Computed values

When Al4TiO8 (C2/m) is calculated with Slack's formula on r2SCAN's elastic constants, the lattice thermal conductivity at 300 K by Slack's formula is 19.95 W/(m K).
We ran Slack's formula on r2SCAN+rVV10's elastic constants on rock-salt CaTe (Fm-3m) and found that its lattice thermal conductivity at 300 K by Slack's formula is 15.7 W/(m K).
When AgHg2BS4 (Pmn21) is calculated with Slack's formula on r2SCAN's elastic constants, the lattice thermal conductivity at 300 K by Slack's formula is 0.8 W/(m K).
When double perovskite K2NaGaF6 is calculated with Slack's formula on r2SCAN's elastic constants, the lattice thermal conductivity at 300 K by Slack's formula is 4.86 W/(m K).
We ran Slack's formula on r2SCAN's elastic constants on ditellurium pentoxide (P21) and found that its lattice thermal conductivity at 300 K by Slack's formula is 7.4 W/(m K).
We ran Slack's formula on r2SCAN's elastic constants on LiGaMo2O8 (P-1) and found that its lattice thermal conductivity at 300 K by Slack's formula is 1.93 W/(m K).
We ran Slack's formula on r2SCAN's elastic constants on NaNb2O4(AsO4) (P21/c) and found that its lattice thermal conductivity at 300 K by Slack's formula is 2.02 W/(m K).
We ran Slack's formula on r2SCAN+U's elastic constants on NiWO4 (P2/c) and found that its lattice thermal conductivity at 300 K by Slack's formula is 6.19 W/(m K).
We ran Slack's formula on r2SCAN+rVV10's elastic constants on pyrite-type zinc diselenide (Pa-3) and found that its lattice thermal conductivity at 300 K by Slack's formula is 2.9 W/(m K).
We ran Slack's formula on r2SCAN+rVV10's elastic constants on Mg3ZnTe4 (P-43m) and found that its lattice thermal conductivity at 300 K by Slack's formula is 1.2 W/(m K).
We ran Slack's formula on r2SCAN's elastic constants on Lu4Hf3O12 (P-1) and found that its lattice thermal conductivity at 300 K by Slack's formula is 3.4 W/(m K).
When Ag4Bi2O5 (Pnna) is calculated with Slack's formula on r2SCAN's elastic constants, the lattice thermal conductivity at 300 K by Slack's formula is 0.361 W/(m K).